Simulation summary

1. amorphous InGaZnO₄, Ga atom (neighbours O at 1.79, 1.80 and 1.90 Å; H at 1.62 Å; nearest metal Zn at 3.00 Å; 1.62 Å from the defect) at an O vacancy holding two H (charge 0; as two H on metals; the missing O was bonded to 2 Ga and 1 Zn; nearest metals Ga at 1.7 Å, Ga at 1.9 Å, Zn at 2.0 Å, Zn at 3.8 Å and In at 3.9 Å): r²SCAN (remark: such values missed their lab check; a learned potential made the glass; the sign means little, as η is near 1) nuclear quadrupole coupling constant C_Q of ⁷¹Ga 17.1 MHz, quadrupolar asymmetry 0.97